DFT results

Formula, Symmetry, System, Theory, DOS within ~0.2 eV of EF [states/eV per atom]
Al₃Au₃ScZr₂, Amm2, "biaxial ε∥ = +1%, (001) plane", rSCAN, 0.396
Re₂S₄Se₂Ti, P3m1, P = 4 GPa, optB88-vdW, 0.673